Simulation summary

bare TiO$_{2}$ anatase (101), reaction Ti(Me2amd)2* + H(Me2amd)(g) → Ti(Me2amd)3* + H* (on O) (Me2amd = N,N'-dimethylacetamidinate) at a top Ti atom (originally bonded to 5 O), simulation cell with a 1.55 nm² cross-section parallel to the surface by RPBE//r2SCAN+rVV10 (remark: not checked against measurements; a state may be metastable) => reaction energy of the ligand's uptake 0.70 eV
anatase TiO2 with 4 interstitial H and 1 Ti vacancy in 8 formula units, lowest-energy configuration found, relaxed to zero stress, space group P1, parent anatase axes with a ≤ b, single domain at 0 K and constant strain by DFT (PBEsol) (remark: the same calculation in r2SCAN+rVV10 missed its lab check) => isotropic average of the static dielectric tensor 38.1, static dielectric constant along a 48.3, b-axis static dielectric constant 46.5, static relative permittivity along the c axis 19.6
an isolated pair of neutral Mg and Ba atoms, lowest electronic state found, classical scattering by the repulsive part of the potential, by centre-of-mass energy by scalar-relativistic ωB97M-V (remark: not checked against measurements) => momentum-transport cross section for collisions at 100 eV 4.41 Å², momentum-transport cross section for collisions at 300 eV 2.40 Å², momentum-transport cross section for collisions at 1000 eV 1.19 Å², momentum-transport cross section for collisions at 3000 eV 0.558 Å²
F at the Σ3 (112) coherent twin (symmetric tilt about [1-10]) in bcc Mo, interstitial dopant, areal concentration 8.22×10¹⁸ m⁻² by LAK + Landauer transport (remark: the same calculation in r2SCAN missed its lab check on pure metals' clean boundaries; the solute changed the boundary's structure) => segregation-induced change in GB specific resistance 0.953 fΩ m², resistance-area product 1.62 fΩ m², R̄ 65.1 %, Landauer conductance per unit area 0.4019 ×10¹⁵ S/m²
polar orthorhombic (Pca21) Hf0.5Zr0.5O2 with Ce on 6.25% of the cation sites, (111) film at -3% biaxial strain, one quasi-random Hf15Zr15Ce2O64 cell by DFT (r2SCAN) (remark: not checked against measurements) => average low-frequency dielectric constant at constant strain 23.9, static relative permittivity ε$_{r}$ along the film normal at constant strain 26.0, ε$_{∞}$ (mean) 5.02, ε$_{a}$ at fixed strain (static, long axis) 20.2, ε$_{22}$^S (static) 24.8, ε$_{33}$^S (static, polar axis c) 26.8
InGaZnO$_{4}$ in a low-density amorphous state at 4.75 g/cm³, O atom (bonded to 3 In and 1 Ga; 2.61 Å from the defect) at interstitial H (charge -1; as H on metal; nearest metals Ga at 1.7 Å, In at 2.0 Å, In at 2.4 Å, In at 3.2 Å and Ga at 3.4 Å) by HSE06 on r2SCAN geometries (remark: such values missed their lab check; a learned potential made the glass; usually not the lowest form at this charge) => ¹⁷O C_Q 1.93 MHz
dissociation of adsorbed CH$_{3}$C(O)CHCHCHCH into adsorbed CH$_{2}$C(O)CHCHCHCH and H on Rh(111) by r2SCAN+rVV10//rev-vdW-DF2 (remark: not checked against measurements; the slab's lower magnetic state isn't used) => Δ$_{r}$E for separately adsorbed species -0.33 eV
NH$_{3}$-covered Co/Si-terminated CoSi(100), 1.17 nm² of surface per periodic cell by harmonic free energies on rev-vdW-DF2 (remark: not checked against measurements; rough, and ignores reactions) => equilibrium surface density of the adlayer, 200 °C, 10 Pa NH$_{3}$ 0.9 per nm², equilibrium surface density of the adlayer, 300 °C, 10 Pa NH$_{3}$ 0.0 per nm², equilibrium surface density of the adlayer, 400 °C, 10 Pa NH$_{3}$ 0.0 per nm²
aluminum nitride (space group No. 186), ordered S-for-N substitution (1 per 8 N sites), wurtzite, charge-neutral Al$_{8}$N$_{7}$S supercell, space group P3m1, (10-10)[-12-10] shear, other stress components relaxed by HSE06 on r2SCAN geometries (remark: on a coarse k-mesh that may miss the band edges) => band gap at the r2SCAN peak stress (highest occupied to lowest unoccupied level, zero if the solute adds carriers) 0.00 eV
O vacancy with two H inside, in amorphous InGaO (cation ratio In:Ga = 1:1), site-averaged by DD-PBE0 (remark: a learned potential made the glass; not checked against measurements) => lowest single-step E$_{a}$ (2 M–H → M–H + O–H, q = 0) 1.38 eV, lowest saddle-point energy relative to the initial site for one H hop between metals, q = 0 1.18 eV
wurtzite AlN with In on 8.33% of the cation sites, with the dopants confined to every second basal plane, stress-free, Al44In4N48 cell, lowest unconstrained path found for polarization reversal in 48 formula units by r2SCAN+rVV10 (remark: not checked against measurements) => transition-state energy for polarization switching, relative to the initial polar state 95.1 meV per formula unit
[Cr(NH$_{3}$)(OH)(H$_{2}$O)$_{4}$]²⁺(aq), spin-3/2 octahedral complex by B3LYP-D4/C-PCM with no outer waters => Cr-NH3 coordination bond length 2.058 angstrom, Cr–OH bond length 1.859 angstrom, shortest Cr–O(water) distance 2.025 angstrom, maximum Cr–O distance to coordinated water 2.084 angstrom
Si-Si scission by F⁻(aq) (Si model cluster: Si(OH)$_{3}$-SiH$_{3}$), 6 added explicit waters, c(etchant) = 1 mol/L, along the associative path by B3LYP-D4/C-PCM (remark: this method missed its lab check) => Gibbs free energy rise ΔG (25 °C, between the two barrier-defining points of ωB97M-V) 61.2 kJ/mol
gaseous TaMe4 by PBE0-D3(BJ) => interatomic distance between the central tantalum atom and the carbon atom of the ligand 2.139 angstrom, central Ta atomic charge from intrinsic atomic orbitals 1.40 e, Q$_{Bader}$ of the central Ta 2.07 e
TiO$_{2}$ in the rutile structure with Ti partially replaced by La and W (2 and 1, respectively, in 8 formula units), most stable arrangement identified, P1 cell fully relaxed at 0 GPa by r2SCAN+rVV10 (remark: not checked against measurements; the rutile cell is partly reconstructed) => effective coordination number of Ti 4.6, maximum Ti displacement from the ideal position 0.77 angstrom, mean tungsten–ligand distance 1.901 angstrom, minimum bond length around W 1.782 angstrom, effective coordination number of W 5.6, maximum W displacement from the ideal position 0.18 angstrom
N vacancy near the interface of a Si$_{3}$N$_{4}$ layer on the polar faces of Al$_{0.25}$Ga$_{0.75}$N, 3.3 Å deep in Al$_{0.25}$Ga$_{0.75}$N from interface 2, the N-polar (000-1) face of Al$_{0.25}$Ga$_{0.75}$N in contact with Si$_{3}$N$_{4}$, coordinated by 1 Al and 3 Ga by hybrid DFT (HSE06) (remark: one site in one model; this method missed its lab check) => Fermi-contact term A$_{iso}$ for Al-27, atom of highest spin density, q = 0 189.1 MHz